Calculated properties

[HSE06@PBE] triclinic BBeLiO3 (P-1): calculated energy band gap = 8.11 eV